Calculated properties

Q: What does r2SCAN meta-GGA give for MgFe2 (P63/mmc, no. 194)?
A: The electric field gradient Vzz at Mg is 0.02 ×10²¹ V/m².